Calculated properties

Compound & Symmetry & System & Theory & Remark & Result \\
\hline
cubic ordered In$_{0.25}$Al$_{0.75}$P & P$\bar{4}$3m & ruthenium on the indium site, alloy with an ordered atomic arrangement & r2SCAN & the spin is unsure & local moment on the Ru atom (charge -2, in its PAW sphere) 1.59 μB \\
Si & - & substitutional tellurium dopant adjacent to the vacancy, lowest-energy configuration for each charge state & r2SCAN & - & relaxation volume (charge +1, Fermi level at the valence band top) -2.9 Å³; relaxation volume (charge +1, Fermi level at the conduction band bottom) -5.7 Å³; slope of the formation energy with tensile biaxial strain in the (001) plane (charge +1, Fermi level at the valence band top, minimum over orientations) -29 meV/%; slope of the formation energy with tensile biaxial strain in the (001) plane (charge +1, Fermi level at the valence band top, maximum over orientations) 123 meV/%; slope of the formation energy with tensile strain under uniaxial stress along [110] (charge +1, Fermi level at the valence band top, minimum over orientations) -28 meV/%; slope of the formation energy with tensile strain under uniaxial stress along [110] (charge +1, Fermi level at the valence band top, maximum over orientations) 143 meV/% \\
monoclinic HfO2 & P21/c & Si on Hf's site next to Ti on Hf's site, charge -1, spin 1/2, about C1 symmetry & r²SCAN on HSE06 geometries & - & net spin on all the Hf atoms 0.03 electrons; net spin on all the O atoms 0.08 electrons; net spin on all the Si atoms 0.00 electrons; net spin on all the Ti atoms 0.88 electrons \\
a-InZnO (In:Zn = 5:1) & - & In atom (bonded to 4 O; to 5 O without the defect; 2.70 Å from the defect) at interstitial H (charge -1; as a hydroxyl; nearest metals In at 2.7 Å, In at 2.7 Å, In at 2.9 Å, In at 3.3 Å and In at 3.3 Å) & LAK on r²SCAN geometries & such values missed their lab check, which had only other elements; a learned potential made the glass; metals trap two of the electrons, and in HSE06 such forms are almost never as stable as charge +1; includes a lasting rearrangement of the glass & quadrupole coupling C_Q of ¹¹⁵In 221 MHz \\
baddeleyite (ZrO$_2$) & - & nitrogen on the oxygen site adjacent to titanium on the zirconium site, charge +2, spin 1/2, on the O site with 3 Zr at a mean 2.09 Å, about C1 symmetry, nucleus: N with 1 O at 1.36 Å, 1 Ti at 2.02 Å and 1 Zr at 2.37 Å, part of the defect and with the most spin & HSE06 & - & net p spin on the atom (in its PAW sphere) 0.535 electrons \\
gas-phase dissociative ionization e⁻ + CoCp(CO)(OH2) → CoCp(CO) + H2O⁺ + 2 e⁻ & - & - & r²SCAN-D4//ωB97X-D3(BJ) & not checked against measurements; a ground state's spin is unsure & thermochemical threshold energy at 0 K 12.66 eV \\
rutile TiO$_2$/SiO$_2$ (101) superlattice & - & 3/1 cation-layer stacking, stress-free P21/c structure, axes of ideal rutile, monodomain, clamped-cell response at 0 K & PBEsol & the same calculation in r2SCAN+rVV10 missed its lab check; undoped rutile TiO2 comes out much too soft & lowest principal static permittivity 98.6; middle principal static permittivity 126; highest principal static permittivity 149 \\
cyclo[C(CH$_3$)CHCCHCH]* → cyclo[C(CH$_2$)CHCCHCH]* + H* on the Al-terminated D0_23-ZrAl$_3$(110) surface & - & - & rev-vdW-DF2 & not checked against measurements & reaction energy (each species adsorbed separately) 0.25 eV \\
α-quartz SiO$_2$ & P3$_2$21 & gallium on the silicon site adjacent to phosphorus on the silicon site, q = +1, S = 1/2, approximately C1 symmetry & r²SCAN on HSE06 geometries & HSE06, which gave the structure, may spread the hole too far & net spin on all the Ga atoms -0.01 electrons; net spin on all the O atoms 1.03 electrons; net spin on all the P atoms 0.00 electrons; net spin on all the Si atoms -0.02 electrons \\
V_O near the amorphous-Al$_2$O$_3$/ZnO(11$\bar{2}$0) interface & - & 2.1 Å from interface 1 in a-Al$_2$O$_3$, coordinated by 3 Al & HSE06 & one site in one model; a charge may be bound only by the small cell; this method missed its lab check & isotropic Al-27 hyperfine coupling of the atom with the most spin (charge state +1) 132.0 MHz \\
cubic Dy$_2$O$_3$ & Ia$\bar{3}$ & rhodium on the dysprosium site, Wyckoff 8a site, 6-fold coordinated by O, mean neighbour distance 2.28 Å & HSE06 & a charge may not be stable & lowest stable charge -4 e \\
initially bare TiN(100), after adding 8.4 O per nm² & - & one impact of a neutral 25 eV Ar atom, normal incidence, impact parameter 1.91 Å to O (0.2 Å above the top) and 0.89 Å to N (2.0 Å below the top), slab at 0 K, at the instant of peak force on the projectile & r²SCAN+rVV10 on r²SCAN geometries & not checked against measurements; one trajectory, not a mean & potential energy (relative to the slab at rest and the projectile far away) 14.35 eV \\